r2SCAN meta-GGA gives CmN in Fm3̄m a lead of parallel spins over the best other order of 15 meV per magnetic atom.
r2SCAN meta-GGA gives Ta2Co5Ni in Amm2 a lead of parallel spins over the best other order of 8 meV per magnetic atom.
r2SCAN meta-GGA gives ZrFe2Si2 in I4/mmm a lead of parallel spins over the best other order of -14 meV per magnetic atom.
r2SCAN+rVV10 gives TcTiZr₃HfSe₁₂ in P1 a lead of parallel spins over the best other order of -28 meV per magnetic atom.
r2SCAN+rVV10 predicts that VRb₂Se₃ in C2/m has a lead of parallel spins over the best other order of -90.6 meV per magnetic atom.
r2SCAN+U gives vanadium monoxide in Pmmn a lead of parallel spins over the best other order of -329 meV per magnetic atom.
r2SCAN+U gives manganese(II) oxide in P6₃/mmc a lead of parallel spins over the best other order of -90 meV per magnetic atom.
r2SCAN meta-GGA predicts that GaSr₁₀Ge₅ in I422 has a lead of parallel spins over the best other order of 16 meV per magnetic atom.
r2SCAN meta-GGA gives GaFe₂B₂ in I4₁/amd a lead of parallel spins over the best other order of 46 meV per magnetic atom.
r2SCAN meta-GGA predicts that Ba₃O₈ in C2/m has a lead of parallel spins over the best other order of -7 meV per magnetic atom.
r2SCAN meta-GGA predicts that WMnIr2 in P4/mmm has a lead of parallel spins over the best other order of -214 meV per magnetic atom.
r2SCAN+U+rVV10 predicts that CuGeO3 in P21/m has a lead of parallel spins over the best other order of -13.4 meV per magnetic atom.